Simulation summary

Crystal	Case	Theory	Remark	Result
amorphous mixed oxide of indium, gallium and zinc in the atomic proportions 2:1:3	Ga atom (bonded to 4 O; 3.95 Å from the defect) at an O vacancy holding one H (charge -1; as H on metal; the missing O was bonded to 1 In and 3 Zn; nearest metals Zn at 2.0 Å, Zn at 2.2 Å, In at 2.2 Å, Zn at 2.4 Å and Zn at 3.2 Å)	LAK on r2SCAN geometries	such values missed their lab check; a learned potential made the glass; it may ionize in a larger cell; metals trap two of the electrons, and in HSE06 such forms are almost never as stable as charge +1	⁷¹Ga quadrupolar coupling constant C_Q 15.9 MHz
non-crystalline In-Ga oxide of metal composition In:Ga = 1:5	O atom (bonded to 1 In and 2 Ga at 1.84 to 2.09 Å), defect-free quenched configuration #6	r2SCAN with semicore states	such values missed their lab check; a learned potential made the glass	¹⁷O quadrupole coupling C_Q (eQV_zz/h) 5.84 MHz
adsorbed SiCH3 reacting with adsorbed H to give adsorbed CH4 and adsorbed Si on Si-terminated HfSi(210) (axes b < c < a)	-	harmonic transition-state theory on rev-vdW-DF2	this method missed its lab check on barriers; a lower path, on which other bonds change too, may exist	log10 k_fwd (s⁻¹ per site, unit coverages) at 200 °C -7.7; log10 k_fwd (s⁻¹ per site, unit coverages) at 300 °C -4.1; log10 k_fwd (s⁻¹ per site, unit coverages) at 400 °C -1.5; log10 of the reverse rate constant in s⁻¹ at 300 °C, per site at unit coverages -6.9
reaction Ru(acac)2(CO)2* → Ru(CH3C(O)CC(CH3)O)(acac)(CO)2* + H* on Al-terminated RuAl(100) precovered with 2.5 CH3 per nm²	1.61 nm² cell, acac: acetylacetonate	RPBE//rev-vdW-DF2	the barrier may be far too high, as the path may not begin at the reactant's lowest pose	activation barrier relative to the adsorbed reactant 1.54 eV
A-type La2O3	Co on the La site, total spin moment of 3 μB in the -1 charge state and 2 μB in the -2 charge state, with a metastable structure in the -2 charge state	HSE06	it has rearranged away from the named sites; the carrier changes its orbital on the way; a real capture probably passes through an excited state; one vibration describes it poorly; from an extrapolated curve; such barriers missed their lab check, and real ones can be far lower	classical barrier for electron capture at charge state -1 (configuration-coordinate diagram) 0.06 eV; E_b (Marcus), electron capture, q = -1 0.04 eV
decomposition of SiH2I2* to SiH2I* + I* over silicon-terminated tetragonal MoSi2(112) with preadsorbed chlorine (8.1 atoms/nm²)	simulation cell of 1.24 nm² in the surface plane	rev-vdW-DF2	this method missed its lab check on clean surfaces' barriers; the surface itself rearranges; the layer rearranges into a higher form than its reference, and a lower one may exist; the layer rearranges into a lower form than its reference; the layer has a lower arrangement that the search missed; may include a further rebuilding of the surface; the barrier may be too low, as DFT didn't follow the whole path	reverse activation energy relative to the separately adsorbed products 1.12 eV
reactant complex of the gas-phase ligand exchange YCp3 + Al(CH3)3 → Y(CH3)Cp2 + Al(CH3)2Cp	spin-zero state	ωB97M-V//ωB97X-D3(BJ)	not checked against measurements	enthalpy relative to the separated reactants at 298 K -43.7 kJ mol⁻¹
AlN(0001) with F:Al(top) = 3:4	etch step *AlF + HCl(g) → *AlF-Cl + H (on 1 N), where Cl is shared with Al (HCl splitting its H-Cl bond), at a site with one Al that starts bonded to F at 1.67, N at 1.91, N at 1.93 and N at 1.93 Å, 1.00 nm² cell	r2SCAN+rVV10	not checked against measurements; other bonds change too; the polar slab has an unscreened field; the product isn't quite the equation's	reaction energy from separated reactants to product -0.72 eV
V_As + F near the Al2O3/In0.5Ga0.5As(001) interface with cation termination	2.0 Å into In0.5Ga0.5As from interface 1 (cation-terminated top (001) face of In0.5Ga0.5As, in contact with Al2O3)	HSE06	one site in one model; one charge is only metastable; its depth differs with its charge; this method missed its lab check	thermodynamic charge transition level ε(+1/0) referenced to the In0.5Ga0.5As valence band maximum -0.02 eV
amorphous SiO2 on an amorphous InGaZnO4 substrate (structural model 2)	O atom (bonded to 1 H at 0.96 Å, 1 Ga at 2.05 Å and 1 In at 2.07 Å; bonded to the added H; 0.9 Å into the amorphous InGaZnO4 from the interface) at interstitial H (charge +1; 0.6 Å into the amorphous InGaZnO4 from the interface) in a stack	PBEsol ΔSCF on HSE06 geometries	atoms' shifts narrowly missed their lab check; one small model of the interface; atoms move off their sites	change in the same atom's O 1s binding energy on introducing the defect 1.57 eV; initial-state O 1s binding energy shift relative to the same atom in the defect-free structure 1.02 eV; contribution of final-state screening to the oxygen 1s XPS shift compared with the same atom without the defect 0.55 eV
H-covered Ag(111) at a coverage of 13.9 H atoms/nm², starting from the clean surface	reaction H(g) → H(surface), lateral cell area of 0.86 nm²	rev-vdW-DF2//r2SCAN+rVV10	r2SCAN+rVV10 missed its lab check	cumulative average reaction energy up to this coverage, starting from zero -2.17 eV
non-crystalline In-Zn oxide of metal composition In:Zn = 5:1	O atom (of a hydroxyl; neighbours Zn at 2.02 Å (which has 4 O), In at 2.18 Å (6 O), In at 2.37 Å (6 O); H at 0.992 Å; 0.99 Å from the defect) at interstitial H (charge +1; as a hydroxyl; nearest metals Zn at 2.4 Å, In at 2.6 Å, In at 2.7 Å, In at 3.0 Å and In at 3.1 Å), broadening = 1 eV, energy calibrated to expt. ZnO peak	r2SCAN with a full core hole	such values missed their lab check; a learned potential made the glass	O K-edge absorption onset at a cross section of 0.25 Mb 533.30 eV; centroid energy of the O K-edge absorption spectrum between 528 and 548 eV 539.33 eV; X-ray absorption peak energy E_p (O K edge, 1st of 2 peaks) 536.1 eV; photon energy of O K-edge absorption peak 2 of 2 537.9 eV